Computed values

When Cu2Ge3O8 (C2/m, No. 12) (temperature: 600 K) is calculated with DFT (r2SCAN), the median mean free path Λ of thermal energy carriers is 24 nm, the median group speed of heat-conducting phonon modes is 3.7 km s⁻¹ and the median relaxation time τ of the heat carriers is 6.0 ps. When CaIrIn4 (Pmma) is calculated with HSE06 + spin-orbit coupling, the intrinsic σ/τ along c at 300 K is 210 ×10¹⁸ per Ω m s, the intrinsic σ/τ along c at 600 K is 210 ×10¹⁸ per Ω m s and the intrinsic σ/τ along c at 900 K is 200 ×10¹⁸ per Ω m s.